r²SCAN run on amorphous In-Ga-Zn oxide (In:Ga:Zn = 10:1:1), O atom (bonded to 4 In; 3.09 Å from the defect) (the higher in shift of 2 such) at an O vacancy holding two H (charge +2; as one H on metal and a hydroxyl; the missing O was bonded to 2 In and 1 Ga; nearest metals Ga at 1.8 Å, In at 2.0 Å, In at 2.3 Å, In at 3.2 Å and In at 3.5 Å) (remark: not checked against measurements; a learned potential made the glass; without the cell's charged background, about 0.2 eV higher per unit of positive charge; with the core hole its sign may differ) finished: O 1s binding energy shift without final-state effects, relative to the O average in the defect-free film = 0.64 eV, defect-induced initial-state shift in the O 1s binding energy of the same atom = 0.23 eV
r²SCAN run on amorphous In-Ga-Zn oxide (In:Ga:Zn = 1:1:2), O atom (bonded to 3 In and 1 Zn; 2.87 Å from the defect) at interstitial H (charge +1; as a hydroxyl; nearest metals Zn at 2.4 Å, In at 2.6 Å, In at 2.7 Å, Zn at 2.9 Å and Zn at 3.0 Å) (remark: not checked against measurements; a learned potential made the glass; without the cell's charged background, about 0.2 eV higher per unit of positive charge; with the core hole its sign may differ) finished: O 1s binding energy shift without final-state effects, relative to the O average in the defect-free film = 0.40 eV, defect-induced initial-state shift in the O 1s binding energy of the same atom = 0.23 eV
r²SCAN run on amorphous In-Ga-Zn oxide (In:Ga:Zn = 2:1:3), O atom (bonded to 1 In and 3 Zn; to 4 Zn without the defect; 2.13 Å from the defect) at interstitial H (charge -1; as H on metal; nearest metals Zn at 1.5 Å, Zn at 1.8 Å, Zn at 1.9 Å, Zn at 2.9 Å and Zn at 3.4 Å) (remark: not checked against measurements; a learned potential made the glass; usually not the lowest form at this charge; includes a lasting rearrangement of the glass; without the cell's charged background, about 0.2 eV higher per unit of positive charge; with the core hole its sign may differ) finished: O 1s binding energy shift without final-state effects, relative to the O average in the defect-free film = -0.43 eV, defect-induced initial-state shift in the O 1s binding energy of the same atom = -0.53 eV
r²SCAN run on amorphous multicomponent oxide with In, Ga and Zn cations in a mole ratio of 4:1:1, O atom (bonded to 2 In, 1 Ga and 1 Zn; 2.91 Å from the defect) at interstitial H (charge -1; as a hydroxyl; nearest metals In at 2.6 Å, In at 2.7 Å, In at 2.7 Å, In at 2.7 Å and In at 2.7 Å) (remark: not checked against measurements; a learned potential made the glass; the structure isn't a minimum in HSE06; it may ionize in a larger cell; metals trap two of the electrons, and in HSE06 such forms are almost never as stable as charge +1; without the cell's charged background, about 0.2 eV higher per unit of positive charge; with the core hole its sign may differ) finished: O 1s binding energy shift without final-state effects, relative to the O average in the defect-free film = 0.09 eV, defect-induced initial-state shift in the O 1s binding energy of the same atom = 0.17 eV
r²SCAN run on amorphous oxide of In and Ga in the atomic ratio 1:2, O atom (bonded to 1 In and 2 Ga; to 1 In and 3 Ga without the defect; 2.04 Å from the defect) at an O vacancy (charge +2; the missing O was bonded to 2 In and 1 Ga; nearest metals Ga at 2.2 Å, In at 2.5 Å, Ga at 2.5 Å, In at 2.9 Å and In at 3.5 Å) (remark: not checked against measurements; a learned potential made the glass; without the cell's charged background, about 0.2 eV higher per unit of positive charge; with the core hole its sign may differ) finished: O 1s binding energy shift without final-state effects, relative to the O average in the defect-free film = -0.18 eV, defect-induced initial-state shift in the O 1s binding energy of the same atom = -0.29 eV
r²SCAN run on amorphous Ga2O3 (a-Ga2O3), O atom (neighbours Ga at 1.91 Å (which has 5 O), Ga at 1.92 Å (4 O), Ga at 1.96 Å (4 O); 2.16 Å from the defect) at an O vacancy (charge +2; the missing O was bonded to 3 Ga; nearest metals Ga at 1.9 Å, Ga at 2.4 Å, Ga at 2.7 Å, Ga at 3.0 Å and Ga at 3.2 Å) (remark: not checked against measurements; a learned potential made the glass; without the cell's charged background, about 0.2 eV higher per unit of positive charge; with the core hole its sign may differ) finished: O 1s binding energy shift without final-state effects, relative to the O average in the defect-free film = 0.88 eV, defect-induced initial-state shift in the O 1s binding energy of the same atom = 1.33 eV
r²SCAN run on amorphous oxide of Ga and Zn in the atomic ratio 5:1, O atom (bonded to 2 Ga and 1 Zn; 2.97 Å from the defect) at interstitial H (charge -1; as a hydroxyl; nearest metals Ga at 2.4 Å, Ga at 2.5 Å, Ga at 2.6 Å, Ga at 2.6 Å and Ga at 2.9 Å) (remark: not checked against measurements; a learned potential made the glass; metals trap two of the electrons; includes a lasting rearrangement of the glass; without the cell's charged background, about 0.2 eV higher per unit of positive charge; with the core hole its sign may differ) finished: O 1s binding energy shift without final-state effects, relative to the O average in the defect-free film = -0.02 eV, defect-induced initial-state shift in the O 1s binding energy of the same atom = -0.21 eV
r²SCAN run on amorphous In-Ga oxide (In:Ga = 2:1), O atom (bonded to 2 In and 1 Ga; 2.72 Å from the defect) at an O vacancy holding one H (charge +1; as H on metal; the missing O was bonded to 2 In and 2 Ga; nearest metals Ga at 1.8 Å, In at 2.2 Å, Ga at 2.3 Å, In at 2.4 Å and Ga at 3.4 Å) (remark: not checked against measurements; a learned potential made the glass; the structure isn't a minimum in HSE06; without the cell's charged background, about 0.2 eV higher per unit of positive charge; with the core hole its sign may differ) finished: O 1s binding energy shift without final-state effects, relative to the O average in the defect-free film = -0.29 eV, defect-induced initial-state shift in the O 1s binding energy of the same atom = 0.31 eV
r²SCAN run on amorphous multicomponent oxide with In, Ga and Zn cations in a mole ratio of 5:1:6, O atom (bonded to 2 In and 2 Zn; 3.21 Å from the defect) at an O vacancy (charge 0; the missing O was bonded to 3 In and 1 Zn; nearest metals Zn at 1.6 Å, In at 2.1 Å, In at 2.3 Å, In at 2.8 Å and In at 2.9 Å) (remark: not checked against measurements; a learned potential made the glass; with the core hole its sign may differ) finished: O 1s binding energy shift without final-state effects, relative to the O average in the defect-free film = -0.12 eV, defect-induced initial-state shift in the O 1s binding energy of the same atom = -0.25 eV
r²SCAN run on amorphous multicomponent oxide with In, Ga and Zn cations in a mole ratio of 2:3:1, O atom (bonded to 1 In, 1 Ga and 2 Zn; 3.53 Å from the defect) at interstitial H (charge +1; as a hydroxyl; nearest metals Ga at 2.5 Å, In at 2.6 Å, Ga at 2.7 Å, In at 2.9 Å and Ga at 2.9 Å) (remark: not checked against measurements; a learned potential made the glass; without the cell's charged background, about 0.2 eV higher per unit of positive charge; with the core hole its sign may differ) finished: O 1s binding energy shift without final-state effects, relative to the O average in the defect-free film = 0.66 eV, defect-induced initial-state shift in the O 1s binding energy of the same atom = 0.04 eV
r²SCAN run on amorphous multicomponent oxide with In, Ga and Zn cations in a mole ratio of 1:4:1, O atom (bonded to 3 Ga; 2.37 Å from the defect) at an O vacancy holding two H (charge 0; as two H on metals; the missing O was bonded to 2 Ga and 1 Zn; nearest metals Ga at 1.8 Å, Ga at 2.4 Å, Zn at 2.6 Å, Ga at 3.0 Å and Ga at 3.6 Å) (remark: not checked against measurements; a learned potential made the glass; includes a lasting rearrangement of the glass; with the core hole its sign may differ) finished: O 1s binding energy shift without final-state effects, relative to the O average in the defect-free film = 0.62 eV, defect-induced initial-state shift in the O 1s binding energy of the same atom = 0.14 eV
r²SCAN run on amorphous oxide of In and Zn in the atomic ratio 1:2, O atom (bonded to 4 Zn; 2.93 Å from the defect) at an O vacancy holding two H (charge +2; as one H on metal and a hydroxyl; the missing O was bonded to 2 In and 2 Zn; nearest metals Zn at 1.9 Å, In at 2.4 Å, Zn at 2.7 Å, In at 2.7 Å and Zn at 3.1 Å) (remark: not checked against measurements; a learned potential made the glass; without the cell's charged background, about 0.2 eV higher per unit of positive charge; with the core hole its sign may differ) finished: O 1s binding energy shift without final-state effects, relative to the O average in the defect-free film = 0.30 eV, defect-induced initial-state shift in the O 1s binding energy of the same atom = 0.05 eV